Simulation summary

formula, system, method, "Rh 3d5/2 core-level binding energy (CLBE, Fermi-level reference, aligned to one measured peak) [eV]", ΔBE(Rh 3d5/2) vs. the substrate peak [eV]
pristine Rh(111), "surface Rh atom (bonded to 9 Rh, and to O of the adsorbate; 0.1 Å above the adsorbate-free surface's top heavy atom) beside intact adsorbed H2O, coverage 1.01 per nm²", RPBE ΔSCF on r2SCAN+rVV10 geometries, 306.98, -0.24